We ran DD-RSH-CAM on Si-site K in α-Si₃N₄ (at the 6c position, 4 × N at ⟨d⟩ = 1.74 Å) and found that its charge-state transition level (0/-1) referenced to the VBM is 1.97 eV and its charge-state transition level (0/-1) under the CBM is 5.28 eV.
When a freestanding ZrO₂ membrane with (111) faces and 3 cation layers, derived from the centrosymmetric Pbcn polymorph (indexing cell: 5.0 × 5.6 × 5.2 Å, adsorbates: none) is calculated with LDA on r²SCAN+rVV10 geometries (remark: not checked against measurements; the Pbcn crystal isn't quite a minimum; the film left that phase as it relaxed, and what it became depends on the search), the surface excess energy per unit area relative to the parent crystal, averaged over both sides is 1.192 J/m^2, the E_rel (reference: bulk monoclinic P21/c) is 795.8 meV per cation and the unsigned vacuum potential jump ΔV_vac between opposite faces is 0.00 eV.
When gaseous ScCl2(NCO)⁻ (doublet, anion of: dichloro(isocyanato)scandium) is calculated with ωB97X-D3(BJ), the centre-to-ligand Sc–Cl distance is 2.395 Å, the Sc–N interatomic distance is 2.103 Å, the Cl–Sc–Cl angle is 122 degrees and the Cl-Sc-N bond angle is 119 degrees.
When the aqueous cleavage of the Si-Ge bond of Si(GeH3)(OH)2-GeH3 (a cluster model of SiGe) by H3PO4 (3 further explicit waters, etchant at 1 mol/L, associative path) is calculated with LC-ωPBE-D3(BJ)/SMD//B3LYP-D4 (remark: this method missed its lab check; the change with temperature is unreliable; ωB97M-V's barriers for Ge and SiGe are far above those from measured etch rates), the log10 of the reaction rate per bond in 1/s from the Eyring equation at 80 °C with 1 M etchant is -3.0 and the log10 of the reaction rate per bond in 1/s from the Eyring equation at 160 °C with 1 M etchant is -2.2.